## W diffusion along the Σ7 (21-30)[0001] symmetric tilt grain boundary in hcp Ru
DFT-r2SCAN results
remark: this method missed its lab check
migration energy of the W–vacancy pair on Ru sites along [0001]: 1.49 eV
migration energy of the W–vacancy pair on Ru sites along [4-510]: 2.48 eV
W interstitial/interstitialcy migration energy, [0001] direction: 1.38 eV